Simulation summary

Crystal	Space group	System	experiment	Method	Remark	Result
trigonal In$_{2}$NAs	P3m1, no. 156	+3% biaxial strain parallel to (10$\bar{1}$0)	-	TM	doubtful	mean carrier speed at the Fermi energy 3.701 10⁵ m/s
HfV2Mn3	P4/mmm	-	-	r2SCAN	doubtful	volume 15.0 A^3/atom
Cd2ZnSeTe2	P3m1	-	-	EV93	-	theoretical minimum vertical band gap 1.036 eV
tetragonal W$_{3}$Cr$_{5}$	P4/mmm, no. 123	with the lattice vectors of V$_{3}$Cr$_{5}$	-	PET-OMat-S (machine-learned potential)	-	lowest ω$_{opt}$(Γ) (< 0 if imaginary) 78.52 cm-1
triclinic Mg$_{6}$Se$_{2}$TeS$_{3}$	P1, no. 1	-	-	r2SCAN	-	lowest ω$_{opt}$(Γ) (< 0 if imaginary) 61.67 cm-1; one-third of the trace of the high-frequency dielectric tensor 4.191; directionally averaged long-wavelength refractive index 2.047
BaCdOSe	P63mc	+0.75% biaxial strain in the (0001) plane	-	LDA	-	E$_{strain}$ 0.877 meV atom⁻¹; average in-plane stress (tensile positive) 0.789 GPa
orthorhombic W$_{2}$MoAl	Ama2, no. 40	-	-	PET-MAD-S 1.6 (machine-learned potential)	-	B$_{0}$ 213 GPa
monoclinic Na$_{2}$MnSnSTe$_{3}$	Cm, no. 8	-	-	PBEsol	-	mean density of states in a window of roughly ±0.2 eV centred on E$_{F}$ 0.225 states/eV per atom; spin polarization ratio near the Fermi energy -7.67 %; G$_{H}$ 6.03 GPa; Hill-averaged Young's modulus 16.64 GPa; largest on-site spin moment 3.755 Bohr magnetons; ν (Hill average) 0.381
full-Heusler Sr$_{2}$AuBi	-	with the lattice vectors of Sr$_{2}$AuSb	-	HSE06	-	theoretical minimum vertical band gap 0.685 eV
TiAl2Si	I-4m2	-	-	PBEsol	-	B$_{0}$ 124 GPa
tetragonal digallium tritelluride	I4$_{1}$md, no. 109	+0.75% biaxial strain parallel to (001)	-	LDA	-	volume 33.3 A^3/atom
tetragonal ordered In$_{2.5}$Ga$_{0.5}$S$_{4}$	I$\bar{4}$, no. 82	P = 8 GPa	-	LDA	-	mean density of states in a window of roughly ±0.4 eV centred on E$_{F}$ 0.192 states/eV per atom
tetragonal MgRh$_{2}$Si	P4/mmm, no. 123	-	-	MACE-MPA-0 (machine-learned potential)	-	B$_{0}$ 159 GPa
tetragonal Mg$_{2}$PtPd	P4/mmm, no. 123	-	-	PBEsol	-	B$_{0}$ 120 GPa
orthorhombic NbRu$_{3}$RhAl$_{3}$	Amm2, no. 38	-	-	r2SCAN	-	cell length a 4.295 Å; lattice constant b 8.536 Å; c 6.068 Å; D$_{calc}$ 8.658 g/cm³; average nearest-neighbor distance 2.602 Å
Ti3Al	P63/mmc	-	formation enthalpy -101.2 kJ/mol (from fcc Al and alpha-Ti)	PET-OMAD-S (machine-learned potential)	-	formation enthalpy -0.28 eV/atom